According to CCSD(T)//ωB97X-D3(BJ), gaseous RuF3Cl (name: chlorotrifluororuthenium) (remark: not checked against measurements; a ground state's spin is unsure) has an IE_ad of 10.91 eV, an electron affinity (vertical) of 4.10 eV and an electron affinity (adiabatic) of 4.58 eV.
According to r2SCAN-D4//ωB97X-D3(BJ), gaseous In(OiPr)2 (name: diisopropoxoindium) (remark: not checked against measurements; the ion is at best metastable) has an IE_ad of 6.91 eV.
At the PBE0-D3(BJ)//ωB97X-D3(BJ) level, gaseous CHFI2 (name: fluorodiiodomethane) (remark: not checked against measurements) shows an ionization energy (adiabatic, cation rearranged) of 9.11 eV, an electron affinity (vertical) of 0.50 eV, an electron affinity (adiabatic) of 1.34 eV and a vertical detachment energy (VDE) of the anion of 2.58 eV.
At the ωB97M-V//ωB97X-D3(BJ) level, gaseous ZnMe(OMe2) (name: (dimethyl ether)(methyl)zinc) (remark: not checked against measurements) shows an IE_ad of 5.15 eV.
According to r2SCAN-D4//ωB97X-D3(BJ), gaseous GaH2(NEtMe) (name: (ethylmethylamido)dihydridogallium) (remark: not checked against measurements) has an IE_ad of 7.59 eV.
At the PBE0-D3(BJ)//ωB97X-D3(BJ) level, gaseous TiI4 (name: titanium tetraiodide) (remark: not checked against measurements) shows an IE_ad of 9.05 eV and an electron affinity (adiabatic) of 3.15 eV.
According to r2SCAN-D4//ωB97X-D3(BJ), gaseous MeNHNH2 (name: methylhydrazine) has an IE_ad of 7.29 eV.
According to ωB97M-V//ωB97X-D3(BJ), gaseous GaH3(SMe2) (name: (dimethyl sulfide)trihydridogallium) (remark: not checked against measurements; DFT may falsely share the charge between the ion's pieces) has an adiabatic IE to a weakly bound cationic complex of fragments of 8.65 eV.
According to PBE0-D3(BJ)//ωB97X-D3(BJ), gaseous PHMe2 (name: dimethylphosphine) (remark: not checked against measurements) has an IE_ad of 8.10 eV.
According to ωB97M-V//ωB97X-D3(BJ), gaseous H9Si5 (SMILES [SiH]1[SiH2][SiH2][SiH2][SiH2]1) (remark: not checked against measurements) has an IE_ad of 6.61 eV.
According to B2GP-PLYP-D3(BJ)//ωB97X-D3(BJ), gaseous CCl2Br2 (name: dibromodichloromethane) (remark: not checked against measurements; the ion is at best metastable) has an ionization energy (adiabatic, cation rearranged) of 10.12 eV.
According to r2SCAN-D4//ωB97X-D3(BJ), gaseous CF3C≡CH (name: 3,3,3-trifluoropropyne) has an IE_ad of 11.49 eV.
According to r2SCAN-D4//ωB97X-D3(BJ), gaseous CBrI (name: bromoiodomethylene) has an IE_ad of 8.25 eV.
At the r2SCAN-D4//ωB97X-D3(BJ) level, gaseous InCl2(OEt) (name: dichloro(ethoxo)indium) (remark: not checked against measurements; the ion is at best metastable) shows an IE_ad of 9.15 eV.
According to ωB97M-V//ωB97X-D3(BJ), gaseous SiH2I2 (name: diiodosilane) (remark: not checked against measurements) has an ionization energy (adiabatic, cation rearranged) of 9.30 eV, an electron affinity (adiabatic) of 1.12 eV and a vertical detachment energy (VDE) of the anion of 2.54 eV.
According to ωB97M-V//ωB97X-D3(BJ), gaseous SnCl2(OEt) (name: dichloro(ethoxo)tin) (remark: not checked against measurements; the ion is at best metastable) has an IE_ad of 8.21 eV.
According to CCSD(T)//ωB97X-D3(BJ), gaseous CBr (name: bromomethylidyne radical) has an IE_ad of 8.63 eV.
According to r2SCAN-D4//ωB97X-D3(BJ), gaseous GeI4 (name: germanium tetraiodide) (remark: not checked against measurements) has an ionization energy (adiabatic, cation rearranged) of 8.94 eV and an electron affinity (adiabatic) of 2.88 eV.
According to B2GP-PLYP-D3(BJ)//ωB97X-D3(BJ), gaseous IrF3Cl (name: chlorotrifluoroiridium) (remark: not checked against measurements; a ground state's spin is unsure) has an IE_ad of 11.33 eV.
At the ωB97M-V//ωB97X-D3(BJ) level, gaseous ZrCl3(NCMe) (name: (acetonitrile)trichlorozirconium) (remark: not checked against measurements) shows an IE_ad of 5.92 eV.
At the B2GP-PLYP-D3(BJ)//ωB97X-D3(BJ) level, gaseous SBr2 (name: sulfur dibromide) shows an IE_ad of 9.08 eV.
At the B2GP-PLYP-D3(BJ)//ωB97X-D3(BJ) level, gaseous CHFI (name: fluoroiodomethyl radical) shows an IE_ad of 8.07 eV.
According to PBE0-D3(BJ)//ωB97X-D3(BJ), gaseous GaMe2F (name: fluorodimethylgallium) (remark: not checked against measurements) has an IE_ad of 9.45 eV, an electron affinity (adiabatic) of 0.21 eV and a vertical detachment energy (VDE) of the anion of 1.16 eV.
At the ωB97M-V//ωB97X-D3(BJ) level, gaseous RuO2Br (name: bromodioxoruthenium) (remark: not checked against measurements; a ground state's spin is unsure) shows an IE_ad of 10.40 eV.
According to ωB97M-V//ωB97X-D3(BJ), gaseous CoCl(NH2) (name: amidochlorocobalt) (remark: not checked against measurements; a ground state's spin is unsure) has an IE_ad of 9.27 eV.
According to ωB97M-V//ωB97X-D3(BJ), gaseous FeOCl2 (name: dichlorooxoiron) (remark: not checked against measurements; unsure, as CCSD(T) disagrees) has an ionization energy (adiabatic, cation rearranged) of 9.94 eV.
According to r2SCAN-D4//ωB97X-D3(BJ), gaseous Hhfac (name: hexafluoroacetylacetone (enol)) has an IE_ad of 10.09 eV.
At the PBE0-D3(BJ)//ωB97X-D3(BJ) level, gaseous SiClI2 (name: chlorodiiodosilyl radical) shows an IE_ad of 7.47 eV.
At the ωB97M-V//ωB97X-D3(BJ) level, gaseous Ta(NEtMe)2 (name: bis(ethylmethylamido)tantalum) (remark: not checked against measurements; a ground state's spin is unsure) shows an ionization energy (adiabatic, cation rearranged) of 5.57 eV, an electron affinity (adiabatic) of 0.08 eV and a vertical detachment energy (VDE) of the anion of 0.24 eV.
According to r2SCAN-D4//ωB97X-D3(BJ), gaseous C2H4 (name: ethylene) has an IE_ad of 10.17 eV.
At the B2GP-PLYP-D3(BJ)//ωB97X-D3(BJ) level, gaseous AlMeEt (name: ethyl(methyl)aluminium) shows an IE_ad of 6.05 eV.
According to B2GP-PLYP-D3(BJ)//ωB97X-D3(BJ), gaseous WO2(OH)2 (name: dihydroxodioxotungsten) (remark: not checked against measurements) has an IE_ad of 10.85 eV, an electron affinity (adiabatic) of 0.88 eV and a vertical detachment energy (VDE) of the anion of 2.20 eV.